Task: estimate the LC-ωPBE result for triclinic AuBr$_2$I$_3$Rb$_2$ [P-1, No. 2].
Answer: calculated smallest direct gap 4.551 eV

Q: What does HSE06 give for tetragonal CsNa$_2$O$_4$V [I-42m, No. 121]?
A: The calculated smallest direct gap is 5.435 eV.

Q: What does HSE06 give for β-trilithium nitride [P6$_3$/mmc, No. 194] (under +1.5% shear between [11-20] and [1-100])?
A: The calculated smallest direct gap is 3.367 eV, the hole mass (harmonic mean over directions) is 1.122 m_e, the energy relative to the unstrained cell is 0.553 meV/atom and the shear stress is 0.726 GPa.

Q: What does GW (G₀W₀@r²SCAN) give for triclinic ordered Ba$_{0.5}$Sr$_{0.5}$AuO$_4$ [P1, No. 1]?
A: The calculated smallest direct gap is 2.253 eV.